Simulation summary

According to r2SCAN, Pd substituting for W at the WSi2(110)/Si(111) interface (0.49×10¹⁴ per cm²) (remark: another sort of site lies lower; an idealized interface; this method failed its lab check) has a shift of the electron barrier (doped less clean) of -0.03 eV.
At the r2SCAN level, H as an interstitial at the interface of NiGe(212) on Ge(001) (0.78×10¹⁴ per cm²) (remark: the Fermi level reaches a band edge; an idealized interface; this method failed its lab check) shows a shift of the electron barrier (doped less clean) of -0.04 eV.
According to HSE06, As_(Ge,Si) at the PtSi(110)/Si0.5Ge0.5(111) interface (1.25×10¹⁴ per cm²) (remark: a nearly equal site gives another shift; the Fermi level reaches a band edge; a lone dopant may differ; an idealized interface; the same calculation in r2SCAN failed its lab check) has a shift of the electron barrier (doped less clean) of -0.07 eV.
At the r2SCAN level, W substituting for Ni at the NiSi(100)/Si(111) interface (0.65×10¹⁴ per cm²) (remark: an idealized interface; this method failed its lab check) shows a shift of the electron barrier (doped less clean) of 0.00 eV.
According to r2SCAN, phosphorus substituting for germanium at the Al(001)/Ge(001) interface (1.55×10¹⁴ per cm²) (remark: an idealized interface; this method failed its lab check) has a shift of the electron barrier (doped less clean) of -0.03 eV.
At the r2SCAN level, S-for-As substitution at the Pt/GaAs interface, Pt(001) on GaAs(001) (0.78×10¹⁴ per cm²) (remark: an idealized interface; this method failed its lab check on Si and Ge) shows a shift of the electron barrier (doped less clean) of -0.04 eV.
According to r2SCAN, aluminum replacing silicon at the interface between Ti5Si3(0001) and Si(111) (0.49×10¹⁴ per cm²) (remark: another sort of site lies lower; an idealized interface; this method failed its lab check) has a shift of the electron barrier (doped less clean) of 0.02 eV.
At the r2SCAN level, aluminum replacing silicon at the interface between NiSi(100) and Si(111) (1.3×10¹⁴ per cm²) (remark: an idealized interface; this method failed its lab check) shows a shift of the electron barrier (doped less clean) of 0.04 eV.
At the r2SCAN level, Sc substituting for Ni at the NiGe(010)/Ge(001) interface (1.55×10¹⁴ per cm²) (remark: another sort of site lies lower; the Fermi level reaches a band edge; a lone dopant may differ; an idealized interface; this method failed its lab check) shows a shift of the electron barrier (doped less clean) of -0.14 eV.
At the r2SCAN level, Si→S substitution at the CoSi2/Si(111) interface (type B) (0.65×10¹⁴ per cm²) (remark: an idealized interface; this method failed its lab check) shows a shift of the electron barrier (doped less clean) of -0.01 eV.
At the r2SCAN level, arsenic replacing silicon at the interface between MoSi2(110) and Si(001) (0.56×10¹⁴ per cm²) (remark: an idealized interface; this method failed its lab check) shows a shift of the electron barrier (doped less clean) of -0.03 eV.
According to r2SCAN, B in place of Si at the interface of NiSi2(110) on Si(110) (1.59×10¹⁴ per cm²) (remark: a nearly equal site gives another shift; an idealized interface; this method failed its lab check) has a shift of the electron barrier (doped less clean) of 0.37 eV.
According to r2SCAN, Ni substituting for W at the WSi2(110)/Si(111) interface (0.49×10¹⁴ per cm²) (remark: another sort of site lies lower; an idealized interface; this method failed its lab check) has a shift of the electron barrier (doped less clean) of -0.01 eV.
At the HSE06 level, Se impurity on the N site at the Pt(311)/GaN(10-10) interface (2.02×10¹⁴ per cm²) (remark: a lone dopant may differ; an idealized interface; the same calculation in r2SCAN failed its lab check on Si and Ge) shows a shift of the electron barrier (doped less clean) of -0.63 eV.
At the r2SCAN level, Ga in place of Si at the interface of ZrSi2(010) on Si(001) (1.69×10¹⁴ per cm²) (remark: a lone dopant may differ; an idealized interface; this method failed its lab check) shows a shift of the electron barrier (doped less clean) of 0.04 eV.
According to r2SCAN, F interstitial at the Mo(110)/4H-SiC(0001) interface (0.61×10¹⁴ per cm²) (remark: another sort of site lies lower; an idealized interface; this method failed its lab check on Si and Ge) has a shift of the electron barrier (doped less clean) of -0.05 eV.